Ta2Ru (I4/mmm)
functional: r²SCAN
electron-phonon resistivity at 300 K: 43.8 micro-ohm cm

YTiNi4Ga2 (P-6m2), fixed YScNi4Ga2 cell
functional: GGA-PBEsol
electron-phonon resistivity at 300 K: 35.9 micro-ohm cm